{"compound": "monoclinic hafnium oxide", "space_group": "P2_1/c", "system": "titanium at the hafnium position neighboring barium at the hafnium position (Ti_Hf–Ba_Hf), charge -3, spin 1/2, about C1 symmetry, nucleus: O with 3 Hf at 2.13 to 2.23 Å and 1 Ti at 2.24 Å, 2.24 Å from the atom with the most spin", "method": "r2SCAN on HSE06 geometries", "remark": "in a test radical the isotropic part was over 25% off the all-electron value", "Fermi contact hyperfine coupling a_iso of ¹⁷O [MHz]": -4.15, "¹⁷O dipolar hyperfine coupling T (A∥ = a_iso + 2T) [MHz]": -1.79}
{"compound": "α-Al2O3", "space_group": "R-3c", "system": "interstitial Rh, charge 0, spin 1/2, about C1 symmetry, nucleus: O with 4 Al at 1.82 to 2.20 Å and 1 Rh at 2.10 Å, 2.1 Å from the atom with the most spin", "method": "PBEsol on HSE06 geometries", "Fermi contact hyperfine coupling a_iso of ¹⁷O [MHz]": -32.9, "¹⁷O dipolar hyperfine coupling T (A∥ = a_iso + 2T) [MHz]": -11.6, "¹⁷O quadrupolar coupling constant C_Q [MHz]": 1.58, "spin-up minus spin-down electron count in the atom's Voronoi cell [electrons]": 0.071}